## SrLaAg₂Ge₂ (#164)
r²SCAN+SOC results
density of states within about 0.2 eV of the Fermi energy: 0.557 states/eV per atom

## BaSr₂Ca₃ (#123)
MS-PBEl results
density of states within about 0.2 eV of the Fermi energy: 1.425 states/eV per atom

## RbCO₃ (#167), in the unit cell of CsCO₃
hybrid DFT (HSE06) results
remark: doubtful: the average over energy may be far from the value at the Fermi level itself, and can even change the other way
density of states within about 0.2 eV of the Fermi energy: 1.103 states/eV per atom

## Ru₃Al₂Si (#123)
HSE12 results
density of states within about 0.2 eV of the Fermi energy: 0.285 states/eV per atom